Simulation summary

MoF₂* + H* -> MoF* + HF* on Mo (111) / r2SCAN+rVV10//rev-vdW-DF2 (remark: this method puts whole depositions too far uphill) / surface reaction energy ΔE, each adsorbate in its own cell 1.82 eV
elementary step CCHCHCHC* + * → CCHCHCC* + H* on Ru(101̄5) / r2SCAN+rVV10//rev-vdW-DF2 (remark: not checked against measurements) / surface reaction energy ΔE, each adsorbate in its own cell 0.12 eV